Computed values

Compound  Space group  Method  Result
Ni3CuSn3  Cm  HSE06  electronic density of states near the Fermi level (within about 0.2 eV) 0.365 states/eV per atom
CaCu2GeS4  I-42m  PBEsol  computed smallest valence-to-conduction band gap at the same k-point 1.243 eV